Computed values

Ba2ScO3F (P4/nmm), -2.4% uniaxial strain along [001] by hybrid DFT (HSE06) → lowest optical phonon at the zone centre (negative if imaginary) 46.01 cm⁻¹
Zr2TaNbGe2 (P-4m2) by PET-MAD-S 1.6 (machine-learned potential) → lowest optical phonon at the zone centre (negative if imaginary) 106.6 cm⁻¹
Ag2TiCl6 (R-3) by DFT (r2SCAN) → lowest optical phonon at the zone centre (negative if imaginary) 30.90 cm⁻¹, mean electronic relative permittivity 4.832, long-wavelength refractive index (mean over directions) 2.198
SnTi2Se6 (R-3) by r2SCAN+D3(BJ) → lowest optical phonon at the zone centre (negative if imaginary) 48.51 cm⁻¹